Calculations on Ba3Ge6O12N2 (P-3) with r2SCAN yield a maximum polar-mode LO frequency ωLO of 882 1/cm.
Calculations on Na4Ga3Si3O12Cl (P-43n) with r2SCAN yield a powder SHG coefficient of 0.65 pm/V, a largest second-harmonic generation d coefficient for all-parallel polarisations of 0.88 pm/V, an optical refractive index of 1.53 and a Miller's delta of 0.268 pm/V.
With r2SCAN, we obtain for α-Gd2NCl3 (temp. 300 K) a median mean free path Λ of thermal energy carriers of 6.6 nm, a median speed of heat-carrying phonons of 2.3 km s⁻¹ and a median lifetime of heat-carrying phonons of 3.5 ps.
Calculations on Na2Ba2UO2S4 (P-1) with r2SCAN yield a root mean square displacement (RMSD) of Na along the crystallographic a axis at 298 K of 0.225 Å, a root-mean-square displacement of sodium atoms along b at 298 K of 0.121 Å, a 298 K rms displacement ⟨u_c²⟩^(1/2) of sodium atoms of 0.142 Å, a root mean square displacement (RMSD) of Ba along the crystallographic a axis at 298 K of 0.101 Å, a root-mean-square displacement of barium atoms along b at 298 K of 0.117 Å and a 298 K rms displacement ⟨u_c²⟩^(1/2) of barium atoms of 0.106 Å.